DFT results

[r²SCAN] low-density a-InGaZnO4 (ρ = 4.75 g/cm³), In atom (bonded to 6 O; 3.81 Å from the defect) at interstitial H (charge -1; as a hydroxyl; nearest metals Ga at 2.4 Å, Zn at 2.6 Å, In at 2.8 Å, Zn at 3.3 Å and Zn at 3.4 Å) (remark: such values missed their lab check, which had only other elements; a learned potential made the glass; metals trap two of the electrons, and in HSE06 such forms are almost never as stable as charge +1; includes a lasting rearrangement of the glass): quadrupole coupling C_Q of ¹¹⁵In = -159 MHz, field-gradient asymmetry η = 0.79